Calculated properties

the N-doped Σ19(331)[1-10] symmetric tilt GB of fcc Cu (one solute atom per 1.11 nm²) was studied in r2SCAN meta-GGA (remark: not checked against measurements), where its E_seg^FS (interstitial site in bulk Cu → most stable site on either fracture surface, negative = bound) equals -1.10 eV.